Computed values

## pre-reaction adduct of the vapor-phase abstraction Zr(N(CH3)2)4 + OH → Zr(CH3NCH2)(N(CH3)2)3 + H2O, S = 1/2
PW6B95-D3(BJ)//ωB97X-D3(BJ) results
remark: not checked against measurements
enthalpy relative to the separated reactants at 298 K: -237.5 kJ mol⁻¹

## threefold-coordinated In atom (two As neighbors, one O neighbor, one dangling bond) near the HfO2/In-terminated InAs(001) interface, 0.3 Å into the InAs from interface 1, the upper cation-terminated (001) face of InAs against HfO2, total charge 0, reaction: among the atoms of In• + HF, a step that breaks As-In and F-H and forms As-H
RPBE results
remark: one path at one site in one model; a more direct path may be much lower; not checked against measurements
forward reaction barrier: 0.46 eV
activation energy of the reverse reaction: 0.76 eV

## clean (110) facet of rutile-structured SnO2, ligand transfer O* + COCl2 → O-COCl* + Cl*, which hands Cl to a top Sn atom (originally bonded to 5 O), 1.29 nm² surface cell
rev-vdW-DF2//r2SCAN+rVV10 results
remark: not checked against measurements; sensitive to the slab's thickness
initial-state adsorption energy E_ads (negative values indicate binding): -0.90 eV
reaction energy from the separated reactants to the product: -2.44 eV
minimum ΔE_rxn over the sites sampled (separated reactants → product): -2.52 eV

## a-In–Ga–Zn–O with cation ratio In:Ga:Zn = 2:3:1, In atom (bonded to 5 O; 3.87 Å from the defect) at an O vacancy holding one H (charge -1; as H on metal; the missing O was bonded to 2 In, 1 Ga and 1 Zn; nearest metals In at 2.1 Å, Zn at 2.1 Å, Ga at 2.3 Å, In at 2.9 Å and Ga at 3.4 Å)
r2SCAN meta-GGA results
remark: not checked against measurements; a learned potential made the glass; it may ionize in a larger cell; metals trap two of the electrons, and in HSE06 such forms are almost never as stable as charge +1; without the cell's charged background, about 0.2 eV higher per unit of positive charge; with the core hole its sign may differ
initial-state In 1s core-level shift (CLS) from the mean In binding energy in the defect-free film: -0.11 eV
defect-induced initial-state shift in the In 1s binding energy of the same atom: 0.08 eV

## Si0.5Ge0.5(100)-(2×1):H, one H per dimer atom, with an added O areal density of 13.1 nm⁻², recoil ejection of Si(OH)2 from the surface, Si(OH)2 launched as a whole along the outward normal, its Si having 2 bonds to surface O and lying 1.80 Å below the outermost atom, 1.22 nm² surface cell, T = 0 K
r2SCAN molecular dynamics results
remark: not checked against measurements
residual outward E_trans of escaped SiO(OH)2 (est., E_recoil = 12.34 eV): 0.28 eV
residual outward E_trans of escaped SiO(OH)2 (est., E_recoil = 13.02 eV): 0.86 eV
residual outward E_trans of escaped SiO(OH)2 (est., E_recoil = 13.96 eV): 1.82 eV

## ordered Hf0.5Zr0.5O2 (space group Pc), point defect W_Hf, polar orthorhombic phase, Hf and Zr in alternate (001) planes, charge -2, spin 1, about C1 symmetry, nucleus: W with 6 O at 2.07 to 2.28 Å and 1 Zr at 2.87 Å, part of the defect and with the most spin
DD-PBE0 on HSE06 geometries results
remark: transition-metal guests' couplings missed their lab check; this charge is never the stable one; much of the isotropic part may be the PAW potential's error; the PAW potential made test molecules' isotropic parts too large; the orbital term is left out, and may be large; the isotropic part lacks core polarization
isotropic hyperfine parameter a for ¹⁸³W: -168 MHz

## clean Ir(111), ordered monolayer of the carboxylic acid C9H18O2 (R-COOH → RCOO* + ½ H2, R = octyl), 4.49 molecules per square nanometre, with 2 in the computational cell
rev-vdW-DF2 results
remark: not checked against measurements; a thicker slab probably binds a little more strongly
reaction energy per molecule relative to the uncoated surface and gas-phase molecules (negative = favorable): -1.35 eV
area-normalised energy of reaction between the uncoated substrate and the vapour (negative when exothermic): -6.1 eV/nm²

## hexagonal La2O3, point defect Bi_La, charge +1, spin 1/2, about C3v symmetry, nucleus: Bi with 4 O at 2.13 to 2.14 Å, part of the defect, 2.13 Å from the atom with the most spin
PBEsol on HSE06 geometries results
remark: this charge is never the stable one; the isotropic part lacks core polarization
isotropic hyperfine constant a_iso of bismuth-209: 13889 MHz
anisotropic ²⁰⁹Bi hyperfine constant b (A∥ = a + 2b): 91.6 MHz

## orthorhombic perovskite O3PbZr (space group Pbam), point defect Ge_Pb, 4-fold oxygen-coordinated 4g site, mean bond distance 2.50 Å
HSE06 hybrid DFT results
remark: the host's gap is unsure
charge-state transition level (+2/0) referenced to the VBM: 1.67 eV
charge-state transition level (+2/0) under the CBM: 2.25 eV

## Ni(CO)4(g) + 4 H2O2(g) → Ni(s) + 4 CO2(g) + 4 H2O(g)
optB88-vdW//rev-vdW-DF2 results
remark: this method missed its lab check, putting depositions too far uphill
E_elec(products) − E_elec(reactants): -13.86 eV
Δ_rG at 200 °C, p_i = 1 bar for every gas: -15.41 eV
Δ_rG at 300 °C, p_i = 1 bar for every gas: -15.73 eV
Δ_rG at 400 °C, p_i = 1 bar for every gas: -16.03 eV

## AlN, V_Al-Be_Al complex, charge-state-specific ground-state geometry
r2SCAN meta-GGA results
remark: the spin is unsure; its two charges lie on unlike sites or axes; not checked against measurements
charge-state transition level (0/-1) referenced to the VBM: 0.87 eV
pressure coefficient of the (0/-1) transition level relative to the valence band maximum: -12 meV/GPa
d(E_C − E_T)/dp, 0/-1 level: 54 meV/GPa

## SiO2(101) (α-cristobalite, 4.9 single silanols/nm²), band of the bend of OH bonded to Si (one mode per cell) at the reacting site after the step O-Hf(C5H5)(NMe2)(OH)* + H2O → O-Hf(C5H5)(OH)2* + HNMe2 (earlier: HfCp(NMe2)3 binds at O-H and loses NMe2 as HNMe2, then H2O replaces the grafted group's NMe2 with OH, releasing HNMe2), cell area 1.6 nm²
DFT (PBEsol) results
remark: not checked against measurements; the product may have lower forms; rough, from few k-points
total in-plane IR intensity per cell (both components added): 40 km/mol

## IrH(PF3)4 dissociation into IrH(PF3)3 and PF3 on the Si-terminated (011) surface of IrSi (lattice axes b < a < c)
RPBE//rev-vdW-DF2 results
remark: the reactant is unbound in this method, so this means little
energy barrier for the surface reaction from the adsorbed initial state: 0.43 eV

## clean InAs(111)B-2×2, neutral Si atom on In's site, 1.92 nm² cell
RPBE//r2SCAN+rVV10 results
remark: r2SCAN+rVV10 missed its lab check
energy change on moving the atom from the sixth layer to the second layer: -0.35 eV
energy of the atom in the fourth layer relative to the sixth layer: 0.08 eV

## gas-phase ligand-exchange reaction NbI5 + Al(C2H5)3 → Nb(C2H5)I4 + Al(C2H5)2I
transition-state theory with Eckart tunneling on r2SCAN-D4//ωB97X-D3(BJ) results
remark: not checked against measurements; one step's saddle wasn't found in DFT; overstated, as the saddle lies below the reactants
decadic logarithm of the reaction rate constant in cm³ per molecule per second at 100 °C in the high-pressure limit: -14.9
decadic logarithm of the reaction rate constant in cm³ per molecule per second at 200 °C in the high-pressure limit: -15.2
decadic logarithm of the reaction rate constant in cm³ per molecule per second at 300 °C in the high-pressure limit: -15.4
decadic logarithm of the reaction rate constant in cm³ per molecule per second at 400 °C in the high-pressure limit: -15.5

## M-phase (P21/c) ZrO2 (001) film with 6 layers of metal ions and vacuum on both sides, (2×1) slab cell, clean, 2 La-for-Zr substitution and 1 V_O per 54 Å² surface unit cell, dopants at the slab centre
r2SCAN+rVV10 results
remark: not checked against measurements; the doped film is only metastable
mean doping-induced bond-vector change in cation layer 1 from the surface, averaged over both faces: 0.17 Å
mean doping-induced bond-vector change in cation layer 2 from the surface, averaged over both faces: 0.33 Å
mean doping-induced bond-vector change in cation layer 3 from the surface, averaged over both faces: 0.42 Å

## t-phase HfO2 (space group P42/nmc) with 9.38 cation% Y and 9.38 cation% P, σ = 0, single SQS configuration, Hf26Y3P3O64
DFT (PBEsol) results
remark: the same calculation in r2SCAN+rVV10 missed its lab check; the tetragonal cell is distorted, and is tetragonal only on average
ΔE relative to the monoclinic phase: -48.9 meV per formula unit

## amorphous Si44O66 (SiOₓ, x = 1.5), reaction Si-Si + HCl → Si-Cl + H-Si of one molecule with one Si-Si bond, one site selected for a low-lying transition state, d(Si–Si) = 2.38 Å, attacked Si with 3 O and 1 Si neighbors, leaving Si with 2 O and 2 Si, ∠ at the latter = 108°, 108° and 115° from this bond
r2SCAN+rVV10 results
remark: barely checked against measurements; the glass is a bond-switching model; other bonds change too; probably about 0.2 eV too low, to judge by coupled cluster on molecules; the highest of 2 saddles
barrier height ΔE‡ relative to the infinitely separated molecule and glass: 0.74 eV
E_act with respect to the molecule's most favorable state next to the bond: 1.16 eV

## first transition state in the aqueous cleavage of the Si-N bond of Si(NH2)2(OH)-NHSiH3 (a cluster model of silicon nitride) by acid hydrolysis with H3O⁺, 2 further explicit waters, etchant at 1 mol/L, associative path; at this point: Si-O forms
B3LYP-D4/C-PCM results
r(Si–N_leaving): 1.701 Å
unsigned wavenumber of the imaginary mode: 77 cm⁻¹
incipient Si–O bond length: 2.462 Å
∠(incoming group···central atom–leaving group): 86 degrees

## a-In–Ga–Zn–O with cation ratio In:Ga:Zn = 3:1:1, In atom (bonded to 5 O at 2.07 to 2.32 Å), undefected host, quenched structure no. 8
r2SCAN with semicore states results
remark: such values missed their lab check, which had only other elements; a learned potential made the glass
¹¹⁵In quadrupolar coupling constant C_Q: 236 MHz

## 2H-MoTe2 (space group P63/mmc), point defect Bi_Mo
HSE06 hybrid DFT results
nearest-neighbour Bi–Te distance, charge state -2: 2.93 Å
Bi dopant offset from the lattice site at q = -2: 0.35 Å

## 4H-CSi, Cl_C-Al_Si complex, 4H, q = -2, C site (4 × Si at 1.88–1.90 Å) + Si site (4 × C at 1.88–1.89 Å)
r2SCAN meta-GGA results
mean Bader charge per atom for 2 C atoms lying 4.0 Å from the defect center: -2.77 e
Bader partial charge q on one carbon atom lying 5.6 Å from the defect center: -2.76 e

## amorphous InGaZnO4 (cooled at 3 K/ps), Zn atom (bonded to 4 O; 3.70 Å from the defect) at an O vacancy holding one H (charge -1; as H on metal; the missing O was bonded to 2 Ga and 2 Zn; nearest metals Ga at 1.6 Å, Zn at 1.7 Å, Zn at 2.0 Å, Ga at 2.5 Å and Zn at 3.4 Å)
r2SCAN meta-GGA results
remark: not checked against measurements; a learned potential made the glass; it may ionize in a larger cell; metals trap two of the electrons, and in HSE06 such forms are almost never as stable as charge +1; without the cell's charged background, about 0.2 eV higher per unit of positive charge; with the core hole its sign may differ
initial-state Zn 1s core-level shift (CLS) from the mean Zn binding energy in the defect-free film: 0.26 eV
defect-induced initial-state shift in the Zn 1s binding energy of the same atom: 0.01 eV

## V_As near the Al0.25Ga0.75As/GaAs(001) interface, with the Al0.25Ga0.75As pseudomorphic, 7.8 Å deep in Al0.25Ga0.75As from interface 2, site coordinated by 1 Al and 3 Ga
HSE06 hybrid DFT results
remark: one site in one model
net spin moment, q = 0: 1 μB
smallest Al-Ga spacing across the vacancy for defect charge 0: 3.01 Å
largest Hirshfeld-projected spin on any one atom, an Ga atom, charge state 0: 0.23 μB

## the gas-phase oxidative addition RuCl2(CO)2 + SiH2Cl2 → Ru(SiH2Cl)Cl3(CO)2
PW6B95-D3(BJ)//ωB97X-D3(BJ) (ωB97X-V for some structures) results
remark: the same calculation in ωB97M-V missed its lab check on transition metals' reaction enthalpies; a species has a lower, rearranged form; a species is a high-lying triplet, not what would really form
Δ_rH(298 K): 141.4 kJ mol⁻¹

## a-SiC:H (42 at.% H, Si40C44H60), reaction Si-H + HBr → Si-Br + H2 of one molecule with one Si-H bond, attack at Si bearing 1 H and 3 C, leaving H attached to 1 Si, at one 1.49 Å bond selected for a low-energy product
rev-vdW-DF2 on r2SCAN+rVV10 geometries results
remark: barely checked against measurements; the glass is a bond-switching model; probably about 0.2 eV too low, to judge by coupled cluster on molecules
barrier height ΔE‡ relative to the infinitely separated molecule and glass: 0.70 eV
E_act with respect to the molecule's most favorable state next to the bond: 0.40 eV

## V_In near the In0.5Ga0.5As/InP(001) interface, with the In0.5Ga0.5As pseudomorphic, depth 5.1 Å in In0.5Ga0.5As from interface 1, 4 As nearest neighbours
r2SCAN meta-GGA results
remark: one site in one model; one charge is only metastable; the defect moves or rebonds away from this site; not converged with the cell's size; the same calculation in HSE06 missed its lab check
defect transition level (+3/+1) above E_V of In0.5Ga0.5As: -0.21 eV
defect transition level (+2/+1) above E_V of In0.5Ga0.5As: -0.44 eV
defect transition level (+1/0) above E_V of In0.5Ga0.5As: 0.53 eV
defect transition level (+1/-2) above E_V of In0.5Ga0.5As: 0.23 eV

## slab model of the orthorhombic Pca21 Hf0.5Zr0.5O2 (010) surface (free-standing, 6 cation layers), polar axis c, Hf and Zr in alternate planes, 2×1 cell, bare, doped with 1 La for Hf and 1 interstitial H per 53 Å² cell, dopants in the second cation layer
r2SCAN on r2SCAN+rVV10 geometries results
remark: not checked against measurements
energy to dissolve hexagonal La2O3 along with H2O in the host and precipitate monoclinic HfO2: -0.901 eV per La
Δ(E_vac,near − E_vac,far) on doping (faces near to and far from the dopants): -0.03 eV

## amorphous indium gallium oxide with an atomic In:Ga ratio of 3:1, O atom (bonded to 3 In; 3.84 Å from the defect) at an O vacancy with one H 3.2 Å away (charge -1; as H on metal; the missing O was bonded to 4 In; the metals nearest to the vacant site are In at 1.8 Å, In at 1.8 Å, In at 2.4 Å, In at 3.8 Å and In at 3.8 Å)
HSE06 on r2SCAN geometries results
remark: such values missed their lab check; a learned potential made the glass; metals trap two of the electrons, and in HSE06 such forms are almost never as stable as charge +1
¹⁷O quadrupolar coupling constant C_Q: 4.82 MHz

## Ti5Si3 (space group P63/mcm), In on Si's site, rich limits set by the pure elements or spontaneous vacancies, ignoring other compounds
optB86b-vdW on r2SCAN geometries results
remark: not checked against measurements
In impurity formation energy in the Ti-rich limit, referenced to bulk In: 0.21 eV
In impurity formation energy in the Si-rich limit, referenced to bulk In: 2.28 eV

## a-In–Ga–Zn–O with cation ratio In:Ga:Zn = 2:1:3, Zn atom (bonded to 4 O; 2.79 Å from the defect) at an O vacancy holding one H (charge -1; as H on metal; the missing O was bonded to 3 In and 1 Zn; nearest metals In at 2.0 Å, Zn at 2.4 Å, In at 2.4 Å, In at 2.5 Å and Zn at 2.9 Å)
r2SCAN meta-GGA results
remark: not checked against measurements; a learned potential made the glass; metals trap two of the electrons, and in HSE06 such forms are almost never as stable as charge +1; includes a lasting rearrangement of the glass; without the cell's charged background, about 0.2 eV higher per unit of positive charge; with the core hole its sign may differ
initial-state Zn 1s core-level shift (CLS) from the mean Zn binding energy in the defect-free film: -0.07 eV
defect-induced initial-state shift in the Zn 1s binding energy of the same atom: 0.12 eV

## glassy Al3O3N, reaction Al-N + NH3 → Al-NH2 + H-N of one molecule with one Al-N bond, at a representative 1.92 Å Al–N bond, with the attacked Al coordinated by 2 O and 2 N, and the leaving N by 4 Al at 100°, 101° and 113° to that bond
transition-state theory on r2SCAN+rVV10 results
remark: not checked against measurements; a learned potential made the glass; other bonds change too; includes the molecule's move from another atom, where it may react more easily; rough, as the saddle's unstable mode wasn't resolved; no tunnelling or back reaction
log₁₀(k_0/s⁻¹) at 25 °C, with the zero-point term absorbed into the prefactor k_0: 15.5
log₁₀(k_0/s⁻¹) at 400 °C, with the zero-point term absorbed into the prefactor k_0: 14.3
log₁₀(k_0/s⁻¹) at 900 °C, with the zero-point term absorbed into the prefactor k_0: 14.0